Computed values

[r2SCAN with HSE06's shift] amorphous silicon aluminum yttrium oxide (Si₀.₅₁Al₀.₂₅Y₀.₂₄O₁.₇₅₅) (remark: a learned potential made the glass): calculated Tauc band gap = 6.49 eV, refractive index (633 nm) = 1.637
[r2SCAN with HSE06's shift] a-S-Te-Ge-Sn (39 at.% Te, 11 at.% Ge and 9 at.% Sn, balance S) (remark: a learned potential made the glass; this method failed a lab check: Tauc gap, between like materials): calculated Tauc band gap = 0.916 eV
[r2SCAN with HSE06's shift] niobium titanium tantalum oxide glass (Ti/(Nb+Ti+Ta) = 0.37, Ta/(Nb+Ti+Ta) = 0.06) (remark: a learned potential made the glass): calculated Tauc band gap = 4.04 eV, refractive index (633 nm) = 2.295
[r2SCAN with HSE06's shift] amorphous Ta55Hf27Al18 oxide (remark: a learned potential made the glass): calculated Tauc band gap = 4.88 eV, refractive index (633 nm) = 2.027
[r2SCAN with HSE06's shift] amorphous tantalum bismuth titanium oxide (Ta₀.₅Bi₀.₂₅Ti₀.₂₅O₂.₁₂₅) (remark: a learned potential made the glass): calculated Tauc band gap = 4.04 eV, refractive index (633 nm) = 2.281
[r2SCAN with HSE06's shift] amorphous Sb40Se50Te10 (remark: a learned potential made the glass; this method failed a lab check: Tauc gap, between like materials): calculated Tauc band gap = 1.25 eV
[r2SCAN with HSE06's shift] a-Sb-Se-Te-Ge (33 at.% Se, 22 at.% Te and 10 at.% Ge, balance Sb) (remark: a learned potential made the glass; this method failed a lab check: Tauc gap, between like materials): calculated Tauc band gap = 0.935 eV
[r2SCAN with HSE06's shift] a-Se-Sb-Te-Ge (20 at.% Sb, 16 at.% Te and 14 at.% Ge, balance Se) (remark: a learned potential made the glass; this method failed a lab check: Tauc gap, between like materials): calculated Tauc band gap = 1.30 eV
[r2SCAN with HSE06's shift] amorphous titanium barium oxide (Ti₀.₇₅Ba₀.₂₅O₁.₇₅) (remark: a learned potential made the glass): calculated Tauc band gap = 4.38 eV, refractive index (633 nm) = 2.174
[r2SCAN with HSE06's shift] a-Se-Ge (32 at.% Ge, balance Se) (remark: a learned potential made the glass; this method failed a lab check: Tauc gap, between like materials): calculated Tauc band gap = 1.36 eV
[r2SCAN with HSE06's shift] a-Se-Ge-Te-Sb (20 at.% Ge, 18 at.% Te and 12 at.% Sb, balance Se) (remark: a learned potential made the glass; this method failed a lab check: Tauc gap, between like materials): calculated Tauc band gap = 1.23 eV
[r2SCAN with HSE06's shift] a-Se-Ge-S-As (36 at.% Ge, 9 at.% S and 6 at.% As, balance Se) (remark: a learned potential made the glass; this method failed a lab check: Tauc gap, between like materials): calculated Tauc band gap = 1.41 eV
[r2SCAN with HSE06's shift] a-LaZrON (20.5 at.% La, 17.5 at.% Zr, 54.6 at.% O and 7.4 at.% N) (remark: a learned potential made the glass): calculated Tauc band gap = 3.77 eV, refractive index (633 nm) = 2.198
[r2SCAN with HSE06's shift] a-As-Se-Ga (33 at.% Se and 17 at.% Ga, balance As) (remark: a learned potential made the glass; this method failed a lab check: Tauc gap, between like materials): calculated Tauc band gap = 1.13 eV
[r2SCAN with HSE06's shift] a-Se-Sb-Si (28 at.% Sb and 14 at.% Si, balance Se) (remark: a learned potential made the glass; this method failed a lab check: Tauc gap, between like materials): calculated Tauc band gap = 1.45 eV
[r2SCAN with HSE06's shift] amorphous Ti-doped ZrO₂ (14 cation % Ti) (remark: a learned potential made the glass): calculated Tauc band gap = 4.55 eV, refractive index (633 nm) = 2.196